Computed values

MnP-type NiGe(010), 3.5 Å thick film by DFT (PBEsol) (remark: doubtful: it includes the strain energy of another functional's geometry) → surface energy 1.5 J/m^2
Ta<sub>3</sub>CN<sub>2</sub> [Amm2] by DFT (PBEsol) → V/N 11 Å³/atom